RhSi in Pnma, interstitial Cl
functional: RPBE + defect scattering theory
remark: not checked against measurements; only the initial slope, as a whole at.% may add far less; a host atom left its site as it relaxed; may depend on the cell's size
isotropic average of the dilute-limit defect resistivity per at.%: 304 μΩ cm per at.%

Al3Sc in Pm-3m, interstitial H
functional: r²SCAN + defect scattering theory
remark: not checked against measurements; another form has nearly the same energy
dρ_0/dc (c → 0): 2.11 μΩ cm per at.%